Calculated properties

At the ωB97X-D3(BJ) level, gaseous RuO2F⁺ (triplet, cation of: fluorodioxoruthenium) (remark: a ground state's spin is unsure) shows a maximum Hirshfeld atomic spin population for O of 0.53 and a F Hirshfeld spin population of 0.17.
At the ωB97X-D3(BJ) level, gaseous AsO2Cl⁺ (doublet, cation of: chlorodioxoarsenic) shows a maximum Hirshfeld atomic spin population for O of 0.92 and a Cl Hirshfeld spin population of 0.03.
At the ωB97X-D3(BJ) level, gaseous TaO2F⁺ (doublet, cation of: fluorodioxotantalum) shows a maximum Hirshfeld atomic spin population for O of 0.84 and a F Hirshfeld spin population of -0.01.
At the ωB97X-D3(BJ) level, gaseous WO2Br2⁺ (doublet, cation of: dibromodioxotungsten) shows a maximum Hirshfeld atomic spin population for O of 0.84 and a Hirshfeld spin population on each Br atom of 0.00.